Tersoff (force field) run on 3C-SiC in F-43m, under biaxial strain of +1% in the (111) plane, other dimensions fixed finished: lowest zone-centre optic mode frequency (negative when imaginary) = 960.0 cm-1